Computed values

- FeCoB2 (Pmc21), (010) surface, 7.8 Å film: PBEsol E_vac − E_F 4.8 eV
- HfZrO4 (P21/m), (010) surface plane, film 5.4 angstroms in thickness: SevenNet-l3i5 (machine-learned potential) specific surface energy 1.4 J/m²
- C54 TiSi2, (010) surface plane, film 4.1 angstroms in thickness: PBE specific surface energy 1.9 J/m²
- YCoGa5 (P4/mmm), neutral cobalt monovacancy, supercell size: 28 atoms, reference: pure elements: r2SCAN (remark: doubtful: it includes the strain energy of another functional's geometry) defect formation energy 1.7 eV
- BiSbTe3 (R3m), nanosheet, 2-layer: LDA conduction band minimum below the vacuum level 4.4 eV
- PtTe (R-3m), Sb substituting for Te, 25% Sb: rSCAN average DOS within approximately ±0.4 eV of the Fermi level 0.467 states/eV per atom
- Na2BrF (P4/mmm), (110) surface, 8.4 Å film: HSE06@PBE ionization energy 7.9 eV
- Al4P3Sb (R3m), Ge substituting for P (site 1 of 3), 1 in 12: PBEsol (remark: doubtful: the moment doesn't fit the electron count, so bands are partly filled on this k-mesh) calculated E_LUMO − E_HOMO 0.000 eV
- perovskite KZnF3 (Pm-3m), neutral potassium monovacancy, 35 atoms per supercell: r2SCAN maximum spin magnetic moment on a single atom 0.064 Bohr magnetons
- HfCoNiSi2 (I-4m2), (100) surface, 3.7 Å film: PBE average nearest-neighbor distance ⟨d_NN⟩ 2.258 Å, geometric slab thickness excluding atomic radii 3.043 Å, minimum interatomic distance 2.208 Å
- MoSeS (C2/m), sheet, 1 layer: PBE+D3(BJ) cleavage energy E_cl 0.5 J/m²
- HfTa2C3 (P-3m1), neutral Ta-on-Hf antisite, 24-atom cell: AM05 average DOS within approximately ±0.4 eV of the Fermi level 0.296 states/eV per atom
- RbBSe3 (P21/c): LDA E_form -0.5 eV per atom
- Ba2LaCu2TaO8 (P4/mmm), neutral barium monovacancy, 28 atoms per supercell: PBE average DOS within approximately ±0.4 eV of the Fermi level 0.417 states/eV per atom
- Ti2HfCN2 (P3m1), sodium replacing hafnium, site fraction 1/4: PBE ΔE_sub 4.0 eV
- monoclinic AlNbO4: PBEsol minimum interatomic distance 1.795 Å
- BaSrTi2O6 (Fm-3m): PBE (remark: doubtful: it includes the strain energy of another functional's geometry) energy relative to the composition-weighted average of SrTiO3 and BaTiO3 in their I4/mcm forms 6.371 meV/atom
- TaC, film, in (110) orientation,, ~8 Å thick, outermost Ta replaced by Zr: r2SCAN E_vac − E_F 3.1 eV
- Pb2SSe (R-3m), (11-20) surface, 4.2 Å film: PBE ionization energy 4.8 eV
- 6R-CaSi2 (R-3m), Sr substituting for Ca, 1 in 8: PBEsol average DOS within approximately ±0.4 eV of the Fermi level 0.193 states/eV per atom
- WO3 (P21/c), nitrogen replacing oxygen (site 2 of 3), 8.33% N doping: HSE06 (remark: doubtful) calculated largest gap near E_F 0.673 eV [expt.: undoped WO3 (phase not stated): band gap = 2.8 eV (orthorhombic)]
- InAl4Sb5 (Imm2): PET-OMat-S (machine-learned potential) G_H 25.25 GPa, Young's modulus E in the Hill approximation 63.86 GPa, Hill-averaged Poisson ratio 0.265, hardness (Vickers, empirical estimate) 3.812 GPa, v_L (polycrystal) 4.234 km s⁻¹, polycrystalline transverse sound velocity 2.395 km s⁻¹
- GeCr2SiTe6 (R3), sheet, 1 layer: PBE+D3(BJ) conduction band minimum below the vacuum level 4.5 eV
- InGaAsP (P3m1): PBE mean atomic volume 25 Å³ per atom